Computed values

With r2SCAN+rVV10 shifted to the HSE06 gap, we obtain for C$_{14}$H$_{19}$BF$_{2}$O$_{3}$ [P$\bar{1}$, no. 2] a n (λ = 589 nm, E at 47° to a) of 1.58, a n at 589 nm along the indicatrix axis 27° from the crystallographic c axis of 1.66 and a refractive index at 589 nm in a direction 36° from the b axis of 1.76.
With r2SCAN+rVV10 shifted to the HSE06 gap, we obtain for C$_{22}$H$_{4}$F$_{8}$O$_{2}$ [P$\bar{1}$, no. 2] a n (λ = 589 nm, E at 51° to a) of 1.55, a refractive index at 589 nm in a direction 35° from the b axis of 2.18 and a n at 589 nm along the indicatrix axis 30° from the crystallographic c axis of 2.84.
With r2SCAN+U shifted to the HSE06 gap, we obtain for RbNa2CeF6 [R3] a refractive index perpendicular to the c axis at 589 nm of 1.43 and a refractive index along the c axis at 589 nm of 1.42.
Calculations on CdIn$_{2}$GeN$_{4}$ [I$\bar{4}$2m, no. 121] with r2SCAN shifted to the HSE06 gap yield a refractive index perpendicular to the c axis at 589 nm of 2.64 and a refractive index along the c axis at 589 nm of 2.55.
With r2SCAN shifted to the HSE06 gap with spin–orbit coupling, we obtain for RbK2Tl3I6 [C2/m] a n at 589 nm along the indicatrix axis 36° from the crystallographic c axis of 2.13, a refractive index n$_{b}$ at 589 nm of 2.14 and a n (λ = 589 nm, E at 49° to a) of 2.14.
With r2SCAN shifted to the HSE06 gap, we obtain for TlCaGaO$_{4}$ [Cmcm, no. 63] a refractive index along the a axis at 589 nm of 2.05, a refractive index n$_{b}$ at 589 nm of 2.16 and a refractive index along the c axis at 589 nm of 2.29.
With r2SCAN+U+rVV10 shifted to the HSE06 gap, we obtain for CsTl$_{2}$MnCl$_{5}$ [I4/mcm, no. 140] a refractive index perpendicular to the c axis at 589 nm of 1.97 and a refractive index along the c axis at 589 nm of 1.94.
Calculations on Rb2Se2O7 [C2/c] with r2SCAN shifted to the HSE06 gap yield a n at 589 nm along the indicatrix axis 18° from the crystallographic c axis of 1.64, a n (λ = 589 nm, E at 22° to a) of 1.65 and a refractive index n$_{b}$ at 589 nm of 1.66.
With r2SCAN shifted to the HSE06 gap, we obtain for RbZnPuF6 [Imma] a refractive index along the a axis at 589 nm of 1.51, a refractive index n$_{b}$ at 589 nm of 1.52 and a refractive index along the c axis at 589 nm of 1.50.
With r2SCAN shifted to the HSE06 gap, we obtain for Gd2(CN2)3 [R-3c] a refractive index perpendicular to the c axis at 589 nm of 1.71 and a refractive index along the c axis at 589 nm of 2.28.
Calculations on C6H7BrO4 [P-1] with r2SCAN+rVV10 shifted to the HSE06 gap yield a n at 589 nm along the indicatrix axis 37° from the crystallographic c axis of 1.62, a n (λ = 589 nm, E at 20° to a) of 1.68 and a refractive index at 589 nm in a direction 49° from the b axis of 1.69.
With r2SCAN shifted to the HSE06 gap, we obtain for RbNaPuO$_{3}$ [P2$_{1}$/m, no. 11] a n (λ = 589 nm, E at 40° to a) of 1.76, a refractive index at 589 nm in a direction 20° from the b axis of 1.89 and a n at 589 nm along the indicatrix axis 40° from the crystallographic c axis of 1.97.